DFT results

TaLaRa$_{2}$O$_{6}$ [C2/m, #12] was studied in r2SCANh, where its theoretical band gap equals 4.9 eV.

Within r2SCAN+rVV10, Ga$_{27}$CsGe$_{25}$Te$_{26}$ [R3, #146] is found to have a shear modulus of 11 GPa and a Young's modulus of 26 GPa.

Within r2SCAN+rVV10, ReIrSi2 [P21] is found to have a density of 13.29 g/cm³, an energy above competing phases of 101 meV/atom and a cohesive energy of 6.74 eV/atom.

Ga$_{3}$Au$_{2}$ [P6$_{3}$/mmc, #194] was studied in r2SCAN, where its magnetic moment equals 0.0 μB/atom.

ThSrAs$_{2}$ [R$\bar{3}$m, #166] was studied in r2SCAN+rVV10, where its formation energy equals -1.6 eV/atom.

CsMnCl$_{3}$ (cesium manganese chloride) [R$\bar{3}$m, #166] was studied in r2SCAN+U+rVV10, where its density equals 3.55 g/cm³ and its energy above competing phases equals -23 meV/atom. As measured, it has a density of 3.49 g/cm³ (CsMnCl3 I (rhombohedral, 9-layer), X-ray density).

Within r2SCAN, Ru2OsCu [P-6m2] is found to have a volume of 13 Å³/atom.

KInP2 [P-421m] was studied in r2SCAN+rVV10, where its magnetic moment equals 0.0 μB/atom.